- low-density a-InGaZnO₄ (ρ = 4.75 g/cm³), Ga atom (with a share of the trapped electrons; neighbours O at 1.82, 1.85 and 1.88 Å; nearest metal In at 2.65 Å; 1.9 Å from the defect) at an O vacancy holding one H (charge -1; as H on metal; the missing O was bonded to 2 In and 1 Ga; nearest metals Ga at 1.9 Å, In at 2.0 Å, In at 2.2 Å, Zn at 3.3 Å and Zn at 3.4 Å): r2SCAN ΔSCF (remark: not checked against measurements; a learned potential made the glass; the structure isn't a minimum in HSE06; metals trap two of the electrons, and in HSE06 such forms are almost never as stable as charge +1; without the cell's charged background, about 0.2 eV higher per unit of positive charge) ΔEB(Ga 2p) with respect to the pristine-film Ga average -0.70 eV